{"formula": "RuCl₂F₅", "sg": "P-1", "xc": "r2SCAN+rVV10", "plasma frequency [eV]": 0.64, "rms Fermi velocity [×10⁵ m/s]": 1.04, "resistivity times mean free path [×10⁻¹⁶ Ω m²]": 144, "lowest plasma frequency [eV]": 0.09, "highest plasma frequency [eV]": 1.07, "resistivity times mean free path along best axis [×10⁻¹⁶ Ω m²]": 52.7}